First-principles data

a-InGaZnO (In:Ga:Zn = 3:2:1), Zn atom (bonded to 5 O; 3.13 Å from the defect) at interstitial H (charge -1; as H on metal; nearest metals In at 1.8 Å, Zn at 2.1 Å, Ga at 2.7 Å, Zn at 3.1 Å and Ga at 3.5 Å) | r2SCAN (remark: such values missed their lab check; a learned potential made the glass; usually not the lowest form at this charge) | ⁶⁷Zn quadrupolar coupling constant C_Q: 16.2 MHz | EFG asymmetry parameter η: 0.79
non-crystalline Ga-Zn oxide of metal composition Ga:Zn = 1:5, Zn atom (bonded to 5 O at 1.99 to 2.14 Å), defect-free, melt-quenched sample 5 | HSE06 on r²SCAN geometries (remark: such values missed their lab check; a learned potential made the glass) | ⁶⁷Zn quadrupolar coupling constant C_Q: 19.1 MHz
a-InGaZnO (In:Ga:Zn = 2:1:3), Zn atom (bonded to 4 O at 1.85 to 2.06 Å), defect-free, melt-quenched sample 6 | r2SCAN (remark: such values missed their lab check; a learned potential made the glass) | ⁶⁷Zn quadrupolar coupling constant C_Q: -28.6 MHz | EFG asymmetry parameter η: 0.47
non-crystalline In-Zn oxide of metal composition In:Zn = 2:1, Zn atom (bonded to 4 O; 2.60 Å from the defect) at interstitial H (charge +1; as a hydroxyl; nearest metals Zn at 2.4 Å, Zn at 2.6 Å, In at 2.7 Å, In at 2.9 Å and In at 2.9 Å) | LAK on r²SCAN geometries (remark: such values missed their lab check; a learned potential made the glass; the sign means little, as η is near 1) | ⁶⁷Zn quadrupolar coupling constant C_Q: 27.8 MHz
amorphous Ga-Zn oxide (Ga:Zn = 1:1), Zn atom (bonded to 4 O; 3.96 Å from the defect) at an O vacancy holding one H (charge +1; as H on metal; the missing O was bonded to 1 Ga and 3 Zn; nearest metals Zn at 2.0 Å, Zn at 2.0 Å, Ga at 2.1 Å, Zn at 2.1 Å and Ga at 3.2 Å) | LAK on r²SCAN geometries (remark: such values missed their lab check; a learned potential made the glass) | ⁶⁷Zn quadrupolar coupling constant C_Q: -17.2 MHz
a-InGaZnO (In:Ga:Zn = 2:1:2), Zn atom (bonded to 4 O; to 5 O without the defect; 3.47 Å from the defect) at interstitial H (charge -1; as H on metal; nearest metals Ga at 1.6 Å, Ga at 1.9 Å, Zn at 3.1 Å, In at 3.1 Å and Ga at 3.4 Å) | LAK on r²SCAN geometries (remark: such values missed their lab check; a learned potential made the glass; usually not the lowest form at this charge; includes a lasting rearrangement of the glass) | ⁶⁷Zn quadrupolar coupling constant C_Q: 24.1 MHz
a-InGaZnO (In:Ga:Zn = 1:3:6), Zn atom (bonded to 4 O; 2.29 Å from the defect) at an O vacancy with one H 4.2 Å away (charge -1; as H on metal; the missing O was bonded to 1 Ga and 3 Zn; the metals nearest to the vacant site are Zn at 1.4 Å, Zn at 1.4 Å, Zn at 1.6 Å, Zn at 3.4 Å and Zn at 3.4 Å) | LAK on r²SCAN geometries (remark: such values missed their lab check; a learned potential made the glass; metals trap two of the electrons, and in HSE06 such forms are almost never as stable as charge +1) | ⁶⁷Zn quadrupolar coupling constant C_Q: 19.0 MHz
non-crystalline Ga-Zn oxide of metal composition Ga:Zn = 1:2, Zn atom (bonded to 4 O; 3.80 Å from the defect) at an O vacancy (charge 0; the missing O was bonded to 1 Ga and 2 Zn; nearest metals Zn at 1.3 Å, Ga at 1.6 Å, Zn at 1.7 Å, Zn at 3.4 Å and Ga at 3.5 Å) | LAK on r²SCAN geometries (remark: such values missed their lab check; a learned potential made the glass) | ⁶⁷Zn quadrupolar coupling constant C_Q: 24.2 MHz
non-crystalline In-Zn oxide of metal composition In:Zn = 1:2, Zn atom (bonded to 4 O; 3.77 Å from the defect) at an O vacancy with two H 4.1 and 4.2 Å away (charge 0; as two H on metals; the missing O was bonded to 4 In; the metals nearest to the vacant site are In at 2.3 Å, In at 2.6 Å, In at 2.6 Å, In at 2.8 Å and Zn at 3.0 Å) | r2SCAN (remark: such values missed their lab check; a learned potential made the glass) | ⁶⁷Zn quadrupolar coupling constant C_Q: -12.4 MHz | EFG asymmetry parameter η: 0.37
non-crystalline In-Zn oxide of metal composition In:Zn = 1:1, Zn atom (bonded to 4 O; 3.39 Å from the defect) at an O vacancy holding one H (charge +1; as H on metal; the missing O was bonded to 1 In and 2 Zn; nearest metals Zn at 1.8 Å, In at 2.1 Å, Zn at 2.4 Å, Zn at 3.4 Å and Zn at 3.5 Å) | LAK on r²SCAN geometries (remark: such values missed their lab check; a learned potential made the glass; the structure isn't a minimum in HSE06) | ⁶⁷Zn quadrupolar coupling constant C_Q: -28.7 MHz
non-crystalline Ga-Zn oxide of metal composition Ga:Zn = 5:1, Zn atom (bonded to 4 O; 3.32 Å from the defect) at an O vacancy holding two H (charge +2; as one H on metal and a hydroxyl; the missing O was bonded to 2 Ga and 1 Zn; nearest metals Ga at 1.8 Å, Ga at 2.1 Å, Zn at 2.5 Å, Ga at 2.9 Å and Ga at 3.1 Å) | HSE06 on r²SCAN geometries (remark: such values missed their lab check; a learned potential made the glass) | ⁶⁷Zn quadrupolar coupling constant C_Q: -26.3 MHz
amorphous In-Zn oxide (In:Zn = 1:3), Zn atom (bonded to 4 O; 3.40 Å from the defect) at an O vacancy with one H 2.2 Å away (charge -1; as H on metal; the missing O was bonded to 1 In and 3 Zn; the metals nearest to the vacant site are Zn at 1.6 Å, In at 1.9 Å, Zn at 2.1 Å, Zn at 2.2 Å and Zn at 3.2 Å) | LAK on r²SCAN geometries (remark: such values missed their lab check; a learned potential made the glass; the structure isn't a minimum in HSE06; it may ionize in a larger cell; metals trap two of the electrons, and in HSE06 such forms are almost never as stable as charge +1) | ⁶⁷Zn quadrupolar coupling constant C_Q: 14.8 MHz